- 4H-SiC, C–Mg defect pair (C_i–Mg_Si), 4H polytype, charge +1, spin 1/2, on the quasi-cubic site of Si, about Cs symmetry, nucleus: C with 1 C at 1.52 Å and 3 Si at 1.91 to 1.95 Å, 1.52 Å from the atom with the most spin: DD-PBE0 on HSE06 geometries A_iso(¹³C) -2.03 MHz, b(¹³C) (where A∥ = a + 2b) 7.29 MHz, Voronoi atomic spin population ρ 0.068 electrons